{"formula": "F_O defect in a-In-Ga-O (In/Ga = 1/2)", "case": "originally four-coordinate O site, 1.85 Å to Ga, 2.12 Å to In, 2.19 Å to In, 2.21 Å to Ga", "xc": "DD-PBE0", "remark": "a learned potential made the glass; not checked against measurements; one site in one model", "Fermi level, counted upwards from the conduction band minimum, at which the ion takes two electrons and parts into a neutral O vacancy and a distant ion (charge +1) [eV]": -0.12}
{"formula": "pristine Ir(111)", "case": "band of the symmetric C-H stretch of CH3 bonded to Si (3 modes per cell) at the reacting site before the step SiMe3* → SiMe2* + Me* (earlier: SiMe3(NMe2) dissociates at its bond to NMe2), simulation cell of 1.0 nm²", "xc": "PBEsol", "⟨d⟩ of the stretching bonds [Å]": 1.106}
{"formula": "vacancy-compensated Lu-doped ZrO₂ (monoclinic, P21/c) with 6.25% Lu on cation sites and 1.56% vacancies on O sites", "case": "polar-phase (001) in-plane lattice, ε∥ = 0%, this phase in its lowest-energy epitaxial orientation, single quasirandom Zr₃₀Lu₂O₆₃ supercell", "xc": "HSE06 on r²SCAN+rVV10 geometries", "remark": "not checked against measurements", "relative energy with respect to the ferroelectric Pca2_1 film [meV per formula unit]": -47.4}
{"formula": "3C-SiC", "case": "molybdenum-on-silicon substitution (Mo_Si), spin-polarized, total moment 0 μB at charge state +2 and 1 μB at charge state +1", "xc": "r2SCAN", "remark": "from an extrapolated curve; such barriers missed their lab check, and real ones can be far lower", "classical electron trapping barrier from configuration-coordinate potential energy curves, defect charge +2 before capture [eV]": 0.91}
{"formula": "5-cation-layer free-standing R3 HfO₂(111) slab", "case": "Miller indices referred to the 5.1 × 5.1 × 5.1 Å cell, 4 H₂O per face per 44 Å² surface cell, face labels follow the polarization of the film as cut", "xc": "PBEsol on r²SCAN+rVV10 geometries", "remark": "not checked against measurements; the film left that phase as it relaxed, and what it became depends on the search; some molecules are loosely bound and turn easily; sensitive to the arrangement of H", "vacuum level offset ΔE_vac (positive polar face minus negative polar face) [eV]": 0.76}
{"formula": "alpha-quartz SiO₂", "case": "lithium–aluminum complex (Liᵢ–Al_Si), charge +1, spin 1/2, about C1 symmetry, nucleus: O with 1 Si at 1.69 Å and 1 Al at 1.82 Å, with the most spin", "xc": "DD-PBE0 on HSE06 geometries", "remark": "HSE06, which gave the structure, may spread the hole too far", "¹⁷O isotropic hyperfine coupling constant [MHz]": -63.9, "axial component of the ¹⁷O hyperfine tensor, (A∥ − A_iso)/2 [MHz]": -134, "¹⁷O nuclear quadrupole coupling e²Qq/h [MHz]": -14.9, "atomic spin population (Voronoi partitioning) [electrons]": 0.886}
{"formula": "diamond-cubic Ge", "sg": "Fd-3m", "case": "C on Ge's site next to N on Ge's site, at the measured lattice, charge -1, C3v symmetry, local vibrational mode: the 3rd highest of 3, shared by the defect's N and C", "xc": "r2SCAN", "remark": "the cell may be too small", "KE(defect C)/KE(mode)": 0.40, "mode KE fraction on one Ge at 1.95 Å from defect C (max. of 3 values)": 0.12, "2nd highest kinetic energy distribution (KED) fraction among the 3 germanium atoms 1.95 Å from the defect's carbon": 0.12, "3rd largest fractional contribution to the mode kinetic energy among the 3 Ge neighbors 1.95 Å away from the C of the defect": 0.12, "KE(defect N)/KE(mode)": 0.10, "mode KE fraction on one Ge at 1.95 Å from defect N (max. of 3 values)": 0.02}
{"formula": "gaseous SeI2", "case": "name: selenium diiodide", "xc": "binary-encounter-Bethe (BEB) theory on G0W0 levels//ωB97X-D3(BJ)", "remark": "not checked against measurements", "total electron-impact ionization cross section at 10 eV [Å²]": 0.416, "total electron-impact ionization cross section at 12 eV [Å²]": 2.05, "total electron-impact ionization cross section at 15 eV [Å²]": 5.17, "total electron-impact ionization cross section at 20 eV [Å²]": 9.13, "total electron-impact ionization cross section at 30 eV [Å²]": 13.5, "total electron-impact ionization cross section at 50 eV [Å²]": 15.7}
{"formula": "the reaction MoO2(acac)2* → MoO2(CH3C(O)CHC(CH2)O)(acac)* + H* on Mo(321) precovered with 5.4 CH3 per nm²", "case": "1.67 nm² cell, acac: acetylacetonate", "xc": "rev-vdW-DF2", "remark": "this method missed its lab check on clean surfaces' barriers; the layer rearranges into a higher form than its reference, and a lower one may exist; a stray imaginary mode, so a lower structure may lie near; the search may have missed a lower arrangement of the layer", "Ea from the adsorbed reactant [eV]": 0.62}
{"formula": "amorphous Al2O3 with 7.2 OH per nm²", "case": "N atom (in C16H41N4Ta; bonded to H, 2 C and Ta; donating an H bond to O) of reacted Ta(NtBu)(NEt2)3 (turned into C16H41N4Ta (with H2 from the slab, on O)), coverage 0.45 per nm²", "xc": "PBEsol ΔSCF on r²SCAN+rVV10 geometries", "remark": "its lab check passed, but had no case like this; one small patch, and a learned potential made the glass; the surface is metastable, as it has a lower form; other products may be lower", "EB(N 1s) (adsorbate-free surface E_vac = 0, calibrated to one experimental line) [eV]": 404.28}
{"formula": "tetragonal ordered AlSb₀.₅As₀.₅", "sg": "P-4m2, tetragonal", "case": "gold-on-aluminum substitution (Au_Al), atomically ordered alloy", "xc": "HSE06", "remark": "spin-orbit coupling matters here, and is left out; less sure for a partly filled d or f shell; a charge may not be stable", "(-1/-2) charge transition level above the VBM [eV]": 1.10, "(-1/-2) charge transition level below the CBM [eV]": 0.24}
{"formula": "ZrSiO4", "sg": "I41/amd", "case": "vacancy of O next to interstitial H, charge -2, C1 symmetry, atom: the defect's H, with 2 Zr, 1 Si and 1 O as neighbours", "xc": "r2SCAN", "highest single-atom vibrational wavenumber with all other atoms frozen [cm^-1]": 1650, "Einstein wavenumber along the intermediate principal axis (all other atoms fixed) [cm^-1]": 1024, "lowest principal Einstein frequency of the atom with the rest of the lattice held fixed [cm^-1]": 882}
{"formula": "clean GaAs(110) surface", "case": "C atom (bonded to 3 H and N; C-N 1.45 Å; one of 6 alike) of intact adsorbed Sn(NMe2)4, at a coverage of 0.74/nm²", "xc": "r²SCAN on r²SCAN+rVV10 geometries", "remark": "partly dissociated, with a bond stretched by over 18%", "net Bader charge of the carbon atom in the ground state [e]": 0.38, "C Bader charge (core-hole state, incl. hole charge) [e]": -0.76, "Bader electrons gained by the adsorbate upon core-hole creation (overestimates the charge transfer)": 0.29, "CLS_max − CLS_min for C 1s over like atoms (initial state) [eV]": 0.49}
{"formula": "O_As near the Al₂O₃/As-terminated In₀.₅Ga₀.₅As(001) interface", "case": "4.4 Å into the In₀.₅Ga₀.₅As from interface 1, the upper As-terminated (001) face of In₀.₅Ga₀.₅As against Al₂O₃, site bonded to 2 Ga + 2 In", "xc": "HSE06", "remark": "one site in one model; includes a wider rearrangement of the stack; this method missed its lab check", "effective correlation energy U for defect charge q = 0 [eV]": -0.46}
{"formula": "trigonal Ta₂C", "sg": "P-3m1, trigonal", "case": "iridium-on-tantalum substitution (Ir_Ta), chemical-potential range limited by precipitation of the pure elements or by vacancies forming spontaneously, without other compounds as competing phases", "xc": "optB86b-vdW on r²SCAN geometries", "remark": "not checked against measurements", "heat of solution of bulk iridium at the Ta-rich limit [eV]": 1.77, "heat of solution of bulk iridium at the C-rich limit [eV]": 0.78}
{"formula": "F-passivated 2×1 Si(100) surface with each dimer atom capped by a single F", "case": "one impact of a neutral 75 eV Ar atom, θi = 0°, b = 1.31 Å from Si at −2.5 Å and 0.63 Å from Si at −3.9 Å relative to the top, T_slab = 0 K, depth positive below the host's top atom and negative above", "xc": "r²SCAN molecular dynamics", "remark": "the slab is thin for this impact; one trajectory, not a mean", "depth of the incident particle at 0.7 fs [Å]": -3.99, "depth of the incident particle at 4.1 fs [Å]": -3.34, "depth of the incident particle at 7.5 fs [Å]": -2.69, "depth of the incident particle at 11 fs [Å]": -2.04, "depth of the incident particle at 14.4 fs [Å]": -1.39, "depth of the incident particle at 17.9 fs [Å]": -0.74}
{"formula": "a-Ga-Zn-O (cation ratio Ga:Zn = 1:1)", "case": "O atom (bonded to 2 Ga and 1 Zn; to 3 Ga without the defect; 1.63 Å from the defect) at an O vacancy (charge +2; the missing O was bonded to 2 Ga and 1 Zn; nearest metals Ga at 2.0 Å, Ga at 2.1 Å, Zn at 2.1 Å, Ga at 2.2 Å and Ga at 3.2 Å)", "xc": "r2SCAN", "remark": "such values missed their lab check; a learned potential made the glass; includes a lasting rearrangement of the glass", "¹⁷O QCC (C_Q) [MHz]": -4.08, "quadrupole asymmetry parameter η": 0.18}
{"formula": "the reaction Ni(dmap)2* → Ni(CH3N(CH3)CH2C(CH3)O)(dmap)* + H* on Al/Ni-terminated NiAl(110) precovered with 1.8 dmap per nm²", "case": "1.64 nm² cell, dmap: 1-dimethylamino-2-propoxide", "xc": "harmonic transition-state theory on RPBE//rev-vdW-DF2", "remark": "the barrier may be too high, as the path starts above the reactants' lowest state; the layer rearranges into a higher form than its reference, and a lower one may exist; the search may have missed a lower arrangement of the layer; may be too fast, as any rise to the separated fragments isn't counted; the reactant is unbound in this method, so this means little", "200 °C forward rate constant, log10(k/s⁻¹)": -9.3, "300 °C forward rate constant, log10(k/s⁻¹)": -5.4, "400 °C forward rate constant, log10(k/s⁻¹)": -2.6}
{"formula": "GaN(0001), with three F for every four top Ga atoms, after adsorbing 7.6 HF per nm²", "case": "1.05 nm² cell", "xc": "r²SCAN+rVV10", "remark": "a rebuilt layer, which a real surface needn't reach; from a provisional projection; the polar slab has an unscreened field", "back-bond strength as mean ICOHP before modification, N–Ga bonds that stay intact at surface N bonding to 1 added H [eV]": -5.91, "mean ICOHP of the intact N–Ga back bonds after modification, for surface N bonded to 1 added H [eV]": -5.59}
{"formula": "bare MgO(100)", "case": "surface O atom (bonded to 5 Mg, and to Ti of the adsorbate; 0.2 Å above the adsorbate-free surface's top heavy atom) beside the adsorbed product of the step TiCl4 → TiCl3* + Cl*, coverage 0.71 per nm²", "xc": "r²SCAN ΔSCF on r²SCAN+rVV10 geometries", "remark": "its lab check passed, but had no case like this; the product may have lower forms", "EB(O 1s) (adsorbate-free surface E_vac = 0, calibrated to one experimental line) [eV]": 534.58, "O 1s core-level shift with respect to the substrate line [eV]": 0.71, "O 1s BE shift from the substrate line (initial-state part only) [eV]": 1.37, "O 1s final-state shift vs. the substrate line [eV]": -0.66}
{"formula": "gaseous VOCl", "case": "name: chlorooxovanadium", "xc": "binary-encounter-Bethe (BEB) theory on G0W0 levels//ωB97X-D3(BJ)", "remark": "not checked against measurements", "total electron-impact ionization cross section at 10 eV [Å²]": 0.0346, "total electron-impact ionization cross section at 12 eV [Å²]": 0.269, "total electron-impact ionization cross section at 15 eV [Å²]": 1.54, "total electron-impact ionization cross section at 20 eV [Å²]": 3.59, "total electron-impact ionization cross section at 30 eV [Å²]": 6.18, "total electron-impact ionization cross section at 50 eV [Å²]": 8.33}
{"formula": "tetragonal Ru₂Al₃", "sg": "I4/mmm, tetragonal", "case": "vacancy-assisted calcium migration, Al-site substitutional–vacancy pair, vacancy also on the Al site", "xc": "r2SCAN", "remark": "not checked against measurements", "vacancy–solute binding energy, positive for attraction [eV]": 0.66}
{"formula": "amorphous mixed oxide of indium, gallium and zinc in the atomic proportions 2:1:3", "case": "O atom (bonded to 1 In, 1 Ga and 2 Zn; 2.69 Å from the defect) at an O vacancy holding two H (charge 0; as two H on metals; the missing O was bonded to 3 In and 1 Zn; nearest metals In at 2.0 Å, Zn at 2.3 Å, In at 2.5 Å, In at 2.5 Å and Zn at 2.6 Å)", "xc": "r2SCAN", "remark": "such values missed their lab check; a learned potential made the glass", "¹⁷O QCC (C_Q) [MHz]": -2.50, "quadrupole asymmetry parameter η": 0.41}
{"formula": "amorphous HfO2 on amorphous InGaZnO4", "case": "Hf atom (bonded to 8 O at 1.99 to 2.49 Å; 2.0 Å from the defect's centre; 5.3 Å into the amorphous HfO2 from the interface) at an O vacancy (charge +2; 3.7 Å into the amorphous HfO2 from the interface) in a stack", "xc": "HSE06", "remark": "one small model of the interface; includes a wider rearrangement of the stack", "ground-state IAO charge of Hf [e]": 1.54}